[rev-vdW-DF2] (001) face of bare monoclinic HfO2, ordered monolayer of the thiol C12H23F3S (R-SH → RS* + H*, R = 12,12,12-trifluorododecyl, H* on a surface anion), Γ = 2.53 molecules nm⁻², 2/cell (remark: this kind of calculation missed its lab check; includes a rearrangement of the surface): SAM thickness (uncoated surface's top atom to molecules' top atom, H atoms excluded) = 9.4 Å